We ran PET-MAD-S 1.6 (machine-learned potential) on a neutral Sc vacancy (site 3 of 3) in orthorhombic Sc₅PS₄ in Immm (vs. pure elements, 30 atoms/cell) and found that its formation energy E_f is 2.2 eV.
When a neutral N interstitial defect in tetragonal SrIr₂Si₂ in I4/mmm (vs. pure elements, 25 atoms/cell) is calculated with optB88-vdW (remark: doubtful: it includes the strain energy of another functional's geometry), the formation energy E_f is -1.9 eV.
We ran PET-OMAD-S (machine-learned potential) on a neutral Ag vacancy in tetragonal Sc₄RuAg in P4/mmm (vs. pure elements, 24 atoms/cell) and found that its formation energy E_f is 1.4 eV.
We ran HSE06 hybrid DFT on a neutral Cu interstitial defect in rhombohedral Y₃RuO₆ in R3̄ (vs. pure elements, 40 atoms/cell) (remark: doubtful: it includes the strain energy of another functional's geometry) and found that its formation energy E_f is 2.7 eV.
When a neutral Fe vacancy (next to 8 Fe) in Fe5GaAl2 in I4/mmm (32-atom cell, from the pure elements) is calculated with PET-OMat-S (machine-learned potential), the formation energy E_f is 1.6 eV.
When a neutral Nb vacancy (next to 4 Nb and 4 W) in orthorhombic Nb₅W in Cmmm (24-atom supercell, W-rich conditions) is calculated with r²SCAN+SOC, the formation energy E_f is 3.8 eV.
We ran rVV10 on a neutral Te-on-Se antisite (site 4 of 4) in Pt3TeSSe4 in P3m1 (36-atom cell, from the pure elements) and found that its formation energy E_f is 0.0 eV.
When a neutral Ni vacancy (site 2 of 3) in orthorhombic Fe₂CoNi₅ in Pbam (vs. pure elements, 32 atoms/cell) is calculated with SOGGA (remark: doubtful: it includes the strain energy of another functional's geometry), the formation energy E_f is 2.3 eV.
We ran DFT-LDA on a neutral C interstitial in AuAgSb in F-43m (24-atom cell, from the pure elements) (remark: doubtful: it includes the strain energy of another functional's geometry) and found that its formation energy E_f is 5.3 eV.
We ran GGA-PBEsol on neutral Ti on the Ga site in tetragonal Ti₂Ni₂Ga in P4/mbm (vs. pure elements, 30 atoms/cell) (remark: doubtful) and found that its formation energy E_f is 1.2 eV.
When a neutral N vacancy in hexagonal Ti₂NAs in P6₃/mmc (vs. pure elements, 32 atoms/cell) is calculated with r2SCAN meta-GGA, the formation energy E_f is 4.6 eV.
When neutral interstitial W in trigonal NbWS₂Se₂ in P3m1 (vs. pure elements, 48 atoms/cell) is calculated with r²SCAN+rVV10, the formation energy E_f is 5.3 eV.